First-principles data

## Nb6NiRu5 (C2/m)
r2SCAN results
Fermi-level density of states: 0.72 per eV per atom

## orthorhombic lithium tantalate (Pnma)
r2SCAN results
band gap pressure coefficient: 66.3 meV/GPa
calculated ∂E_g/∂(ln V): -3.59 eV
calculated derivative of the smallest direct gap with respect to ln V: -3.59 eV
K: 54.2 GPa
measured: LiTaO3 (trigonal, R3c): bulk modulus = 126.36 GPa (298 K, adiabatic, Hill average of single-crystal elastic constants)

## trigonal MnTcBr6 (P-31m)
r²SCAN+U+rVV10 results
atomic volume: 29 Å³/atom

## tetragonal Pd4Pt (I4/m)
r2SCAN results
formation energy per atom: 0.0 eV per atom

## CaPd6Zn5 (Cmmm)
r2SCAN results
reflectivity for light of wavelength 450 nm: 46 %
reflectivity for light of wavelength 550 nm: 54 %
reflectivity for light of wavelength 633 nm: 63 %
reflectivity for light of wavelength 650 nm: 64 %

## MgFe4P12 (Im-3)
r2SCAN results
avg. spin mag. moment per Fe (own + induced): 0.53 Bohr magnetons

## NiCr15O24 (R3)
r²SCAN+U results
shortest Cr–O bond length: 1.93 Å
shortest Ni–O bond length: 1.99 Å

## hexagonal Ca2Rh12Si7 (P-6)
r2SCAN results
reflectivity for light of wavelength 450 nm: 53 %
reflectivity for light of wavelength 550 nm: 54 %
reflectivity for light of wavelength 633 nm: 57 %
reflectivity for light of wavelength 650 nm: 56 %

## hexagonal Ta2NiZn3 (P6_3/mmc)
r2SCAN results
plasma energy ħω_p: 3.11 eV
v_F,rms: 2.87 ×10⁵ m/s
product of electrical resistivity ρ and carrier mean free path λ: 16.8 ×10⁻¹⁶ Ω m²
minimum plasma frequency: 3.05 eV
largest principal value of ω_p: 3.21 eV
electrical resistivity times electron mean free path (ρ·λ) for transport along the best axis: 15.1 ×10⁻¹⁶ Ω m²

## ScRh6GeP3 (P-6)
r2SCAN results
σ_abs/V for a small spherical nanoparticle in water at λ = 400–700 nm: 12 μm²/μm³
σ_abs/V for a small spherical nanoparticle in water at λ = 700–1350 nm: 4.4 μm²/μm³

## CuFeF5 (P-1)
HSE06 results
calculated electronic band gap: 5.0 eV

## orthorhombic TaW (Cmme)
r2SCAN results
nearest-neighbour W–W distance: 2.70 Å
shortest Ta–W bond length: 2.78 Å

## tetragonal Hf2AuAl (P4/mmm)
r2SCAN results
plasma energy ħω_p: 4.73 eV
v_F,rms: 4.58 ×10⁵ m/s
product of electrical resistivity ρ and carrier mean free path λ: 11.1 ×10⁻¹⁶ Ω m²
minimum plasma frequency: 3.66 eV
largest principal value of ω_p: 5.19 eV
electrical resistivity times electron mean free path (ρ·λ) for transport along the best axis: 9.00 ×10⁻¹⁶ Ω m²

## tetragonal Ca2CoAuN (P4/mmm)
r2SCAN results
reflectance dip wavelength: 410 nm
reflectance R(λ_dip): 37 %

## orthorhombic Nb5Ir7 (Pmm2)
r2SCAN results
atomic volume: 16 Å³/atom

## Ba2InGa3 (Fmmm)
r2SCAN results
CIE L*: 63
a* value: 1
CIELAB yellow-blue coordinate b*: -16
CIELAB chroma: 16